harmonic transition-state theory on RPBE//rev-vdW-DF2 gives the decomposition of adsorbed Mo(H2O)(NH2) to adsorbed Mo(NH2) and H2O over the Mo/N-terminated (001) surface of β-Mo2N (remark: the saddle is mainly another motion than the bond's breaking) a log10 k_f(200 °C) in s⁻¹ of 5.3, a log10 k_f(300 °C) in s⁻¹ of 6.7, a log10 k_f(400 °C) in s⁻¹ of 7.7 and a lg(k_rev/s⁻¹) at 300 °C, site-normalised, unit coverages of 9.6.
optB88-vdW//rev-vdW-DF2 predicts that the reaction of adsorbed Ir(CO)3 with adsorbed AlH3Cl to form adsorbed IrH(CO)3 and AlH2Cl on Ir(111) (remark: the same calculation in rev-vdW-DF2 missed its lab check; a bond is so stretched that an adsorbate may be little more than its pieces; an earlier saddle may be higher) has a barrier height from the separately adsorbed reactants of 0.37 eV.
rev-vdW-DF2 gives ScCp2 adsorbed on Al/Sc-terminated Al3Sc(111) (remark: this method missed its lab check) a formation energy relative to Sc(s), CH4(g) and H2(g) of 7.99 eV.
r2SCAN predicts that a Zn atom (bonded to 4 O; 3.99 Å from the defect) at an O vacancy (charge +2; the missing O was bonded to 2 In and 2 Ga; nearest metals Ga at 2.0 Å, Ga at 2.3 Å, In at 2.5 Å, In at 2.5 Å and Ga at 3.0 Å) in amorphous InGaZnO4 cooled from the melt at 3 K/ps (remark: such values missed their lab check; a learned potential made the glass) has a C_Q(⁶⁷Zn) of -15.0 MHz and an asymmetry parameter η of the electric field gradient tensor of 0.27.
ωB97M-V/SMD//B3LYP-D4 with 12 explicit outer waters and a learned potential's vibrations gives the aqueous conversion of [Ta(NO3)(OH)4(H2O)] (octahedral, singlet, ligand bound by 1 O) to [Ta(NO3)(OH)4(H2O)] (pentagonal bipyramidal, singlet, ligand bound by 2 O) (ligand, in any protonation state: nitrate) (remark: not checked against measurements; unsure by about 10 kJ/mol) a standard ΔG at 25 °C of 10.0 kJ mol⁻¹.
CCSD(T)//ωB97X-D3(BJ) gives gaseous AlHF2 (name: difluorohydridoaluminium) a VIE of 13.25 eV and an adiabatic ionization energy of 11.94 eV.
LDA gives polar orthorhombic (Pca21) ZrO2 with Ti on 6.25% of the cation sites ((111) film at +3% biaxial strain, one quasi-random Zr30Ti2O64 cell) (remark: not checked against measurements; the polar phase is strongly distorted) a unit-cell parameter a of 5.276 Å, a unit-cell edge b of 5.056 Å and a unit-cell parameter c of 5.053 Å.
rev-vdW-DF2//r2SCAN+rVV10 predicts that the reaction Hf* + NbF5(g) → [1 Nb in Hf's place, with 1 F adsorbed]* + HfF4(g) at a top Hf atom (originally bonded to 5 O) on a-HfO2 surface, no adsorbates (1.19 nm^2 surface supercell) (remark: not checked against measurements; one patch of a glass that a learned potential made) has a ΔE_rxn of the conversion of -1.17 eV.
LAK on r2SCAN geometries gives an O atom (bonded to 3 In; 3.52 Å from the defect) at an O vacancy (charge 0; the missing O was bonded to 3 In; nearest metals In at 1.9 Å, In at 2.0 Å, In at 2.3 Å, In at 3.5 Å and In at 3.8 Å) in amorphous In-Ga-Zn oxide (In:Ga:Zn = 10:1:1) (remark: such values missed their lab check; a learned potential made the glass; it may ionize in a larger cell) a ¹⁷O quadrupolar coupling constant C_Q of 4.73 MHz.
ωB97M-V//ωB97X-D3(BJ) gives gaseous InBr2(CO) (name: dibromo(carbonyl)indium) (remark: not checked against measurements) an adiabatic electron affinity (AEA) of 3.25 eV.
r2SCAN+rVV10 gives MoCl5 adsorbed on a full inhibitor layer of methanethiol (bound by MeSH → CH3S* + ½ H2; 6.2 per nm²), less one molecule per cell, on bare (100) face of TiN (simulation cell cross-section 1.78 nm²) (remark: it binds more strongly between the inhibitors; its electronic state is in doubt; the adsorbed precursor is ionized, so this holds only at about one per cell) a closest Cl···H contact, Cl of the molecule to H of an inhibitor of 2.64 Å, a h(Mo) of the precursor above the uppermost heavy atom of the unperturbed layer of 3.1 Å and a Bader net charge of the adsorbate of -0.75 e.
LAK on r2SCAN geometries predicts that a Zn atom (bonded to 4 O; 3.74 Å from the defect) at interstitial H (charge -1; as a hydroxyl; nearest metals Ga at 2.3 Å, Ga at 2.5 Å, Ga at 2.6 Å, Zn at 3.1 Å and Zn at 3.1 Å) in amorphous Ga-Zn oxide (Ga:Zn = 1:2) (remark: such values missed their lab check; a learned potential made the glass; metals trap two of the electrons, and in HSE06 such forms are almost never as stable as charge +1) has a C_Q(⁶⁷Zn) of 14.4 MHz.
PBEsol gives random substitution of carbon by nitrogen in TiC [Fm-3m] (concentration 12% on the carbon sublattice, 5.8 per 100 sites overall) a Fermi-level DOS per atom of 0.20 states/(eV atom).
transition-state theory on RPBE//r2SCAN+rVV10 gives the reaction Sn (second layer) + Si (top layer) → Sn (top layer) + Si (second layer) (direct exchange between the top two layers; the two bonded atoms swap places directly, with no adatom or vacancy to help) on H-covered Si(001)-2×1, strained by −3.0% in its plane (periodic surface cell, 2.22 nm²) (remark: not checked against measurements) a log k (base 10, s⁻¹), 400 °C of -1.9, a log k (base 10, s⁻¹), 600 °C of 1.7, a log k (base 10, s⁻¹), 800 °C of 4.0 and a log k (base 10, s⁻¹), 1000 °C of 5.6.
HSE06 predicts that Ce on Li's site in ferroelectric LiNbO3 [R3c] (remark: less sure for a partly filled d or f shell; the carriers may be the host's own; a charge may not be stable; the host's gap is unsure; not checked against measurements) has a trap level E_t − E_v (4+/3+) of 0.59 eV and a trap depth E_c − E_t (4+/3+) of 4.64 eV.
ωB97X-D3(BJ) gives gaseous SiBr3I⁺ (doublet, cation of: tribromoiodosilane) a shortest center-to-ligand Si-Br distance of 2.131 Å, a longest centre–ligand distance r_max(Si–Br) of 2.209 Å, a Si–I separation of 2.475 Å, a smallest ∠(Br–Si–Br) of 114 °, a largest Br–Si–Br bond angle of 117 ° and a smallest Br–Si–I valence angle of 82 °.
PBEsol predicts that rock-salt MgO ((111) film at 0% biaxial strain, space group Fm-3m) (remark: not checked against measurements) has a strain-induced energy change ΔE from the zero-stress state of 0.0 meV per formula unit and a mean in-plane stress (positive for tension) of 0.0 GPa.
rev-vdW-DF2//r2SCAN+rVV10 gives bis(cyclopentadienyl)dihydridomolybdenum adsorbed on a full inhibitor layer of butanethiol (bound by BuSH → C4H9S* + ½ H2; 5.9 per nm²) on pristine Mo(110) (simulation cell cross-section 1.54 nm²) (remark: not checked against measurements) a molecular ΔE_ads (negative for binding) of -0.35 eV.
optB88-vdW//rev-vdW-DF2 predicts that BN on Rh(211) (remark: the same calculation in rev-vdW-DF2 missed its lab check) has a ΔE_f (vs. BH3(g), NH3(g), H2(g)) of -1.82 eV.
r2SCAN predicts that an extra Mg atom in porous organosilicate glass (SiCOH) with two methyl groups to three Si (charge +1, mean over cells' lowest sites) (remark: this method missed its lab check; the glass is a bond-switching model) has a nearest-neighbor distance of Mg of 2.13 Å.
ωB97X-D3(BJ) gives the gas-phase ligand exchange Ru(CH3)Cp(CO)2 + BH3 → RuHCp(CO)2 + BH2CH3 an entropy of reaction at 298 K and 1 bar of 26.8 J/(mol K) and a zero-point energy difference (products minus reactants) of 1.7 kJ mol⁻¹.
rev-vdW-DF2 predicts that the reaction CHC* → CH* + C* on Co/Si-terminated CoSi(100) precovered with 12.8 Si per nm² (1.17 nm² cell) (remark: not checked against measurements; the surface itself rearranges; the products may have a lower form, or attract) has an energy of reaction with all species adsorbed separately of 0.57 eV.
transition-state theory on r2SCAN+rVV10 (no better than guessing on published processes) predicts that the initial uptake of tetrakis(dimethylamido)hafnium after the inhibitor bis(dimethylamino)dimethylsilane (100 Pa; a full layer wherever it stays) on bare TiN(100) versus amorphous HfO2 with 6.7 OH per nm² (precursor at 10 Pa) (remark: this method missed its lab check on sticking probabilities; first steps on ideal surfaces, not a film's selectivity; one patch of a glass that a learned potential made; the limits are for a further step that takes 1 s or no time; this approach missed its lab check on selectivity; uptake on HfO2 is rough; uptake on TiN(100) is rough) has a log₁₀ of uptake rate on TiN(100) over HfO2 (lower limit, 150 °C) of -24.6, a log₁₀ of uptake rate on TiN(100) over HfO2 (lower limit, 250 °C) of -22.4, a log₁₀ of uptake rate on TiN(100) over HfO2 (lower limit, 350 °C) of 10.5, an upper-bound log10 uptake-rate ratio TiN(100)/HfO2 at 150 °C of -17.2, an upper-bound log10 uptake-rate ratio TiN(100)/HfO2 at 250 °C of -13.8 and an upper-bound log10 uptake-rate ratio TiN(100)/HfO2 at 350 °C of 14.1.
r2SCAN predicts that an In atom (with a share of the trapped electrons; neighbours O at 2.09, 2.14, 2.17 and 2.37 Å; nearest metal Ga at 2.91 Å; 1.74 Å from the defect) at an O vacancy (charge 0; the missing O was bonded to 1 In and 2 Ga; nearest metals In at 1.7 Å, Ga at 1.8 Å, Ga at 2.5 Å, Ga at 3.3 Å and In at 3.4 Å) in a-In-Ga-O (cation ratio In:Ga = 2:1) (remark: not checked against measurements; a learned potential made the glass; includes a lasting rearrangement of the glass; with the core hole its sign may differ) has an initial-state contribution to the In 1s binding energy shift from the average over In atoms in the defect-free film of 0.38 eV and an initial-state In 1s core-level shift (CLS) from the same atom's binding energy in the pristine structure of -0.04 eV.
r2SCAN+rVV10 predicts that the reaction Al-O + NH3 → Al-NH2 + H-O of one molecule with one Al-O bond in amorphous Al2O3 (at one 1.77 Å bond picked as typical, with the attacked Al bonded to 4 O, and the leaving O to 3 Al at angles of 115° and 118° to the bond) (remark: barely checked against measurements; a learned potential made the glass; other bonds change too; probably about 0.2 eV too low, to judge by coupled cluster on molecules; the search is unsure in glasses with a metal; the attacked bond doesn't fully break; a higher saddle may lie on the way) has a relative TS energy ΔE_TS (w.r.t. the gas-phase reactant and guest-free glass) of 2.41 eV.
r2SCAN predicts that an H atom (of a hydroxyl; nearest O at 0.973 and 2.07 Å; its O has In at 2.13 Å (which has 5 O), In at 2.16 Å (6 O)) at interstitial H (charge +1; as a hydroxyl; nearest metals In at 2.6 Å, In at 2.7 Å, Ga at 2.9 Å, In at 3.0 Å and Ga at 3.1 Å) in amorphous In-Ga-Zn-O (In:Ga:Zn = 3:1:2) (remark: such values missed their lab check, which had only other elements; a learned potential made the glass) has a C_Q(²H) of 0.272 MHz and an asymmetry parameter η of the electric field gradient tensor of 0.04.
r2SCAN+rVV10 gives adsorbed Mo(CO)6 on the distorted bare c-TaN(100) surface (non-dissociative adsorption, θ = 0.65 nm⁻²) (remark: a lower magnetic state wasn't used; the thin slab distorts; the surface is metastable, as it has a lower form) a Q_Bader(adsorbate), net of -2.55 e and a Δφ upon adsorption of 0.94 eV.
r2SCAN on HSE06 geometries predicts that Al on Zr's site in monoclinic ZrO2 [P21/c] (charge +1, spin 1, about C1 symmetry, nucleus: Al with 6 O at 1.85 to 2.10 Å, part of the defect, 2.1 Å from the atom with the most spin) (remark: a lower, rearranged state exists) has a ²⁷Al quadrupolar coupling constant of 5.74 MHz and a local spin population from Voronoi analysis of -0.010 electrons.
r2SCAN ΔSCF predicts that the (O_N + P_Si) complex in β-Si3N4 [P63/m] (charge 0, on the N site with 3 Si at 1.73 Å, atom: Si with 1 O at 1.64 Å and 3 N at 1.73 Å, 1.6 Å from the defect) (remark: such values missed their lab check; the frozen core may make Si's shifts 10 to 20% too large) has a Si 2p binding energy shift with respect to the pristine bulk of 0.28 eV, an initial-state component of the silicon 2p XPS chemical shift, referenced to the defect-free host of 0.14 eV and a final-state relaxation contribution to the Si 2p BE shift from the perfect-lattice value of 0.14 eV.
PBEsol gives randomly placed interstitial N atoms in Ta [Im-3m] (6.0 per 100 lattice sites) a r.m.s. atomic displacement √⟨u²⟩ relative to the lattice sites of 0.16 Å, a largest principal strain against the perfect crystal at equal volume (in any cell, uncertain by up to 2 points) of 0.9 % and an average CN (interstitial–Ta) of 6.
HSE06 gives Cu_Si in 4H-SiC (lowest-energy configuration for each charge state) (remark: not checked against measurements) a trap level E_t − E_v (0/−) of 1.25 eV, a pressure derivative of the (0/-1) level position above the valence-band maximum of 2 meV/GPa and a pressure coefficient of E_C − ε(0/-1) of 0 meV/GPa.
r2SCAN+rVV10 gives a top Zr atom (originally bonded to already come out onto the surface, 6.4 Å from its site, and has 6 F) carrying 3 NMe2 (the surface has 3 F fewer) on surface-fluorinated monoclinic ZrO2(-111) (F coverage: 18.0 atoms/nm²) (1.33 nm² supercell with the surface rebuilt) (remark: includes a rearrangement of the surface; the surface has many rebuilt forms, and lower ones may exist; the surface is metastable, as it has a lower form) a Bader charge of the Zr atom of 2.44 e, a net Bader charge of all ligands of -1.53 e, a distance the Zr atom is displaced outwards of 0.22 Å, a minimum bond length of the Zr atom to the surface of 2.30 Å and a number of unbroken bonds between the Zr atom and the surface of 3.